Calculated properties

* stibnite Sb2S3 in Pnma, Nb on Sb's site, on the 4c site with 5 S neighbours at a mean 2.70 Å: HSE06 nearest-neighbor Nb-S distance (charge state +2) 2.32 angstrom, niobium displacement from the lattice site in the +2 charge state 0.18 angstrom, nearest-neighbor Nb-S distance (charge state +1) 2.43 angstrom, niobium displacement from the lattice site in the +1 charge state 0.15 angstrom, nearest-neighbor Nb-S distance (charge state 0) 2.50 angstrom, niobium displacement from the lattice site in the 0 charge state 0.22 angstrom